thermal ALD of IrAl on Al/Ir-terminated IrAl(110) from Ir(acac)3, then Al(N(CH3)2)3, then H2, doses: 10 Pa for 2 s then 100 Pa for 10 s then 100 Pa for 10 s, with 5 s purges, acac: acetylacetonate | a mean-field microkinetic model on r2SCAN+rVV10//rev-vdW-DF2 (worse than guessing on published processes) (remark: this model missed its lab check; the model has no sink for the precursor's carbon, so any that stays limits growth; no growth of IrAl, with solid Al4C3 favoured; that may be false, as this functional puts deposition too far uphill; not yet steady) | net Al deposition per ALD cycle at 300 °C 0.95 atoms/nm² | net Ir deposition per ALD cycle at 300 °C 0.014 atoms/nm²
thermally activated (plasma-free) ALD of RhAl on RhAl(110) exposing both Al and Rh, half-cycles in the order RhF<sub>6</sub>, Al(C<sub>2</sub>H<sub>5</sub>)<sub>3</sub>, doses: 10 Pa for 2 s then 100 Pa for 10 s, with 5 s purges | a mean-field microkinetic model on rev-vdW-DF2 (worse than guessing on published processes) (remark: this model missed its lab check; saturation is unsure, as dense layers rebuild the surface; by-products leave only because the model's crowding weakens their binding; self-limited growth, with solid C favoured; the amount may depend on the film's assumed reach; the outcome rests on a by-product's vapour pressure, which is very unsure; the cycles swing, perhaps falsely, and their mean is taken) | net Al deposition per ALD cycle at 400 °C 0.76 atoms/nm² | net Rh deposition per ALD cycle at 400 °C 0.73 atoms/nm²
thermal ALD cycle RuF5 → Al(N(CH3)2)3 → H2 for RuAl on the Al-terminated (100) face of RuAl, doses: 10 Pa for 2 s then 100 Pa for 10 s then 100 Pa for 10 s, with 5 s purges | a mean-field microkinetic model on optB88-vdW//rev-vdW-DF2 (worse than guessing on published processes) (remark: this model missed its lab check; saturation is unsure, as dense layers rebuild the surface; no growth of RuAl, with solid AlF3 favoured; that may be false, as this functional puts deposition too far uphill; the co-reactant alone keeps depositing its own metal; not yet steady) | net Al deposition per ALD cycle at 300 °C -0.055 atoms/nm² | net Ru deposition per ALD cycle at 300 °C 0.00 atoms/nm²
thermal ALD of Al3Ti on Al-terminated Al3Ti(110) from Ti(N(CH3)2)2Cl2, then AlH3(N(CH3)3), doses: 10 Pa for 2 s then 100 Pa for 10 s, with 5 s purges | a mean-field microkinetic model on r2SCAN+rVV10//rev-vdW-DF2 (worse than guessing on published processes) (remark: this model missed its lab check; growth from the precursor alone may be false; the model has no sink for the precursor's carbon, so any that stays limits growth; some by-products' volatility is assumed; saturation is unsure, as dense layers rebuild the surface; the cycles deposit an excess of the co-reactant's metal, off the film's composition, with solid AlN favoured; the co-reactant alone keeps depositing its own metal; the precursor alone deposits more if its residues can form a compound) | net Al deposition per ALD cycle at 400 °C 66 atoms/nm² | net Ti deposition per ALD cycle at 400 °C 1.5 atoms/nm²
thermal ALD of NiAl with alternating doses of Ni(acac)2 (first) and Al(C<sub>2</sub>H<sub>5</sub>)<sub>3</sub> (second) on the (110) face of NiAl terminated by both aluminum and nickel, doses: 10 Pa for 2 s then 100 Pa for 10 s, with 5 s purges, acac: acetylacetonate | a mean-field microkinetic model on r2SCAN+rVV10//rev-vdW-DF2 (worse than guessing on published processes) (remark: this model missed its lab check; the model has no sink for the precursor's carbon, so any that stays limits growth; no growth of NiAl, with solid Al2O3 favoured; that may be false, as this functional puts deposition too far uphill) | net Al deposition per ALD cycle at 200 °C 0.00 atoms/nm² | net Ni deposition per ALD cycle at 200 °C 0.00 atoms/nm²
thermal ALD of Al3Ta on Al-terminated Al3Ta(110) from Ta((CH3)3CN)(N(CH3)2)3, then Al(N(CH3)2)3, then H2, doses: 10 Pa for 2 s then 100 Pa for 10 s then 100 Pa for 10 s, with 5 s purges | a mean-field microkinetic model on optB88-vdW//rev-vdW-DF2 (worse than guessing on published processes) (remark: this model missed its lab check; growth from the precursor alone may be false; the model has no sink for the precursor's carbon, so any that stays limits growth; saturation is unsure, as dense layers rebuild the surface; no growth of Al3Ta, with solid TaC favoured; that may be false, as this functional puts deposition too far uphill; not yet steady) | net Al deposition per ALD cycle at 100 °C -0.0090 atoms/nm² | net Ta deposition per ALD cycle at 100 °C 0.00 atoms/nm²
thermal ALD of CuAl2 on Al-terminated θ-CuAl2(001) from Cu(acac)2, then AlH3(N(CH3)3), doses: 10 Pa for 2 s then 100 Pa for 10 s, with 5 s purges, acac: acetylacetonate | a mean-field microkinetic model on r2SCAN+rVV10//rev-vdW-DF2 (worse than guessing on published processes) (remark: this model missed its lab check; the precursor already loosens a ligand as it lands; the model has no sink for the precursor's carbon, so any that stays limits growth; saturation is unsure, as dense layers rebuild the surface; the cycles deposit an excess of the co-reactant's metal, with solid Al2O3 favoured; the co-reactant alone keeps depositing its own metal) | net Al deposition per ALD cycle at 200 °C 100000 atoms/nm² | net Cu deposition per ALD cycle at 200 °C 0.00 atoms/nm² | net Al deposition per ALD cycle at 300 °C 5.6e+06 atoms/nm² | net Cu deposition per ALD cycle at 300 °C 0.00 atoms/nm² | net Al deposition per ALD cycle at 400 °C 1e+07 atoms/nm² | net Cu deposition per ALD cycle at 400 °C 0.014 atoms/nm²
thermally activated (plasma-free) ALD of CoAl on CoAl(110) exposing both Al and Co, exposures in the order CoH(PF<sub>3</sub>)<sub>4</sub>, Al(CH<sub>3</sub>)<sub>2</sub>Cl, H<sub>2</sub>, doses: 10 Pa for 2 s then 100 Pa for 10 s then 100 Pa for 10 s, with 5 s purges | a mean-field microkinetic model on optB88-vdW//rev-vdW-DF2 (worse than guessing on published processes) (remark: this model missed its lab check; growth from the precursor alone may be false; no growth of CoAl, with solid AlP favoured; that may be false, as this functional puts deposition too far uphill; not yet steady) | net Al deposition per ALD cycle at 300 °C 0.047 atoms/nm² | net Co deposition per ALD cycle at 300 °C 0.046 atoms/nm²